DFT results

At the DFT-PBEsol level, a (001) slab of Cd2CuP2O8 (P-1) (19.5 Å film) shows an ionization potential of 6.25 eV.

At the rVV10 level, a two-dimensional (2D) nanosheet of TeSe2 (C2/m) (3 layers) shows an ionization potential of 4.99 eV.

At the r2SCAN+rVV10 level, a (100) slab of Mg2HfO4 (C2/m) (21.1 Å film) shows an ionization potential of 6.61 eV.

At the r2SCAN+SOC level, the (110) surface of NbSeI (F-43m) (9.4 Å film) shows an ionization potential of 4.93 eV.

At the WC level, a (101) slab of Sr4Zn (I4/m) (3.7 Å film) shows an ionization potential of 1.03 eV.

At the r2SCAN+D4 level, a (001) slab of Ca2LaSbO6 (P21/c) (12.3 Å film) (remark: doubtful: the cells may differ in a second way, such as a distortion that only some of them made, so their differences needn't come from the stated change) shows an ionization potential of 4.43 eV.

At the DFT-HSE06 level, a (010) slab of TaO2 (P21/c) (9.6 Å film) shows an ionization potential of 5.00 eV.

According to mBEEF, the (100) surface of In2Ga2S3Se3 (C2) (9.5 Å film) has an ionization potential of 6.21 eV.

At the DFT-HSE06 level, a (110) slab of CsAu2P (Cmcm) (8.7 Å film) shows an ionization potential of 3.73 eV.

According to DFT-HSE06, a (11-20) slab of SrAuP (P63/mmc) (8.6 Å film) has an ionization potential of 3.79 eV.

At the HISS level, the (110) surface of K2NaCrF6 (Fm-3m) (8.8 Å film) shows an ionization potential of 8.18 eV.

According to TASK, a two-dimensional (2D) nanosheet of SnZrO3 (R-3) (1 layer) has an ionization potential of 5.94 eV.

At the DFT-PBEsol level, an As-on-Se substitution in a sheet of GaSe (1 in 18) shows an ionization potential of 5.55 eV.

At the sX-LDA level, the (010) surface of MgF2 (Pbcn) (11.1 Å film) shows an ionization potential of 10.95 eV.

According to DFT-PBEsol, a (110) slab of YMoN3 (Pmc21) (12.1 Å film) has an ionization potential of 6.03 eV.

At the DFT (LDA) level, a two-dimensional (2D) nanosheet of Sb4SeTe5 (P2/m) (1 layer) shows an ionization potential of 4.98 eV.